Calculated properties

O vacancy with extra NH, near the a-Al2O3/a-InGaZnO4 interface, 1.5 Å into the amorphous InGaZnO4 from interface 1 | HISS (remark: one site in one model; a nearby site is lower; a lower state of another sort isn't counted; a lower structure may be missing; the passivant doesn't stay bonded at the defect; includes a wider rearrangement of the stack; not checked against measurements) | binding energy relative to an isolated NH radical (positive if bound) with the Fermi level at the valence band maximum of amorphous InGaZnO4 6.88 eV
vacant O site with NH introduced, located close to where amorphous SiO2 meets amorphous InGaZnO4 in model 2, 0.5 Å into the amorphous InGaZnO4 from interface 2 | HISS (remark: one site in one model; the defect moves or rebonds away from this site; a lower structure may be missing; the passivant doesn't stay bonded at the defect; not checked against measurements) | NH binding energy (positive = bound) vs. the free radical, charge state +2 before and after 1.81 eV | binding energy relative to an isolated NH radical (positive if bound) with the Fermi level at the valence band maximum of amorphous InGaZnO4 1.81 eV
O vacancy with extra NH, near the a-HfO2/a-In2O3 interface, 1.0 Å into the amorphous HfO2 from interface 1 | HISS (remark: one site in one model; the passivant doesn't stay bonded at the defect; not checked against measurements) | NH binding energy (positive = bound) vs. the free radical, charge state +1 before and after 4.22 eV